Computed values

K4HgCdAsP (R3m, no. 160) by r²SCAN => D_calc 3.55 g/cm³, decomposition energy ΔEd (compound minus competing phases) 47 meV per atom, cohesive energy (E_coh) 1.84 eV/atom
ZnCo3S4 (Pmn21) by r²SCAN => D_calc 4.16 g/cm³, decomposition energy ΔEd (compound minus competing phases) 30 meV per atom, cohesive energy (E_coh) 4.03 eV/atom
GaAl2MoTe6 (P2/c, no. 13) by r2SCAN+rVV10 => D_calc 6.05 g/cm³, decomposition energy ΔEd (compound minus competing phases) 174 meV per atom, cohesive energy (E_coh) 3.42 eV/atom, density of states at the Fermi level 0.31 per eV per atom
Fe2O3·2H2O (C2, no. 5) by r2SCAN+U+rVV10 => D_calc 2.80 g/cm³, decomposition energy ΔEd (compound minus competing phases) 128 meV per atom
Cu5MoO4 (P-3, no. 147) by r²SCAN => D_calc 5.89 g/cm³, decomposition energy ΔEd (compound minus competing phases) 158 meV per atom, cohesive energy (E_coh) 4.48 eV/atom, density of states at the Fermi level 0.08 per eV per atom
TaMn7Ni8As8 (R3m, no. 160) by r²SCAN => D_calc 7.55 g/cm³, decomposition energy ΔEd (compound minus competing phases) 37 meV per atom, cohesive energy (E_coh) 4.17 eV/atom, density of states at the Fermi level 0.21 per eV per atom
SrCO3 (P63/m) by r²SCAN => D_calc 2.93 g/cm³, decomposition energy ΔEd (compound minus competing phases) 114 meV per atom, cohesive energy (E_coh) 5.94 eV/atom; vs lab value: SrCO3 (strontianite, Pnma): density 3.78 g/cm³ (given as specific gravity)
W3Pb (C2/m, no. 12) by r²SCAN => D_calc 16.09 g/cm³, decomposition energy ΔEd (compound minus competing phases) 72 meV per atom, cohesive energy (E_coh) 6.61 eV/atom, density of states at the Fermi level 0.41 per eV per atom
NbVO4F2 (P63/mmc) by r2SCAN+rVV10 => D_calc 3.11 g/cm³, decomposition energy ΔEd (compound minus competing phases) 180 meV per atom, cohesive energy (E_coh) 5.83 eV/atom
Ge (R-3c, no. 167) by r²SCAN => D_calc 5.79 g/cm³, decomposition energy ΔEd (compound minus competing phases) 440 meV per atom, cohesive energy (E_coh) 3.44 eV/atom, density of states at the Fermi level 0.31 per eV per atom; vs lab value: Ge (Fd-3m): density 5.323 g/cm³ (at STP); Ge (diamond structure, Fd-3m): cohesive energy 3.85 eV per atom (single crystal)
Ti2Fe2GaC3 (P63/mmc, no. 194) by r²SCAN => D_calc 6.23 g/cm³, cohesive energy (E_coh) 5.98 eV/atom, density of states at the Fermi level 0.24 per eV per atom
Y3GeTaCl5 (P21/m) by r2SCAN+rVV10 => D_calc 4.62 g/cm³, decomposition energy ΔEd (compound minus competing phases) 144 meV per atom, cohesive energy (E_coh) 5.12 eV/atom, density of states at the Fermi level 0.11 per eV per atom
MnAlB (Cmcm, no. 63) by r²SCAN => D_calc 4.89 g/cm³, decomposition energy ΔEd (compound minus competing phases) 32 meV per atom, cohesive energy (E_coh) 4.64 eV/atom, density of states at the Fermi level 0.26 per eV per atom
Mo2Te3 (C2/c, no. 15) by r2SCAN+rVV10 => D_calc 6.82 g/cm³, decomposition energy ΔEd (compound minus competing phases) 55 meV per atom, cohesive energy (E_coh) 4.14 eV/atom, density of states at the Fermi level 0.30 per eV per atom
Au2O in the cuprite structure by r²SCAN => D_calc 12.88 g/cm³, cohesive energy (E_coh) 3.17 eV/atom
Nb7C2 (P21, no. 4) by r²SCAN => D_calc 8.05 g/cm³, decomposition energy ΔEd (compound minus competing phases) 37 meV per atom, cohesive energy (E_coh) 7.05 eV/atom, density of states at the Fermi level 0.69 per eV per atom